DFT results

Compound  Symmetry  measured  Method  Calculated band gap [eV]
tetragonal MgVS2  P4/mmm  -  hybrid DFT (HSE06)  2.67
InGaAs2  Pna21  Ga0.5In0.5As (alloy): band gap 0.8 eV (polycrystal, 100 K, direct, n = 5e16 to 2.5e18 cm-3, photoconductivity)  r2SCAN+rVV10  0.56
InAlF4  Imma  -  DFT (r2SCAN)  1.32
Ni4SiP7  R3  -  DFT (r2SCAN)  0.00
InGaAl2S4  I422  -  TASK  0.52
monoclinic K2ZnGeS4  C2/c  -  hybrid DFT (HSE06)  4.08
CaTiO3  Pbcm  CaTiO3 (Pnma): band gap 3.4 eV (n-type)  r2SCANh  3.85
tetragonal LaAg8Sn4  I4/mcm  -  DFT (r2SCAN)  0.00
monoclinic Y2Sc4SiS5  C2/m  -  DFT (r2SCAN)  0.00
tetragonal Li5Zr5Os4AlSn5  I-4  -  r2SCANh  0.78
YRh(BO3)2  R-3  -  DFT (r2SCAN)  2.24
monoclinic ordered InSe0.25S0.75  Pm  -  DD-RSH-CAM with spin-orbit coupling  1.77